First-principles data

At the r2SCAN+rVV10 level, orthorhombic BiCoS3 (Pnma) shows a density ρ of 6.47 g cm⁻³, an energy above the lowest-energy combination of other phases of 55 meV/atom and a cohesive energy (E_coh) of 3.80 eV atom⁻¹.
According to DFT (r2SCAN), tetragonal NiPd2F6 (P4_2/mnm) has a volume of 13.0 Å^3/atom.